DFT results

rev-vdW-DF2 gives the band of the Mo-C stretch of CH2 bonded to C and Mo (one mode per cell) at the reacting site after the step O-MoCl4* + AlEt3 → O-MoEtCl3* + AlEt2Cl (earlier: MoCl5 binds at O-H and loses Cl as HCl) on low-cristobalite SiO2(101) (single-silanol coverage: 4.9 nm⁻²) (1.6 nm² supercell) (remark: not checked against measurements; the product may have lower forms) an IR intensity per cell with the field normal to the surface of 3.4 km/mol.